v2-sregTM run on Mn2AsSb (P-6m2, No. 187) finished: magnetic moment per atom = 1.74 μB per atom